First-principles data

Sr5As2OS (space group P4/mmm)
functional: r²SCAN+rVV10
remark: without LO-TO splitting
highest optical phonon frequency at Γ: 407 cm⁻¹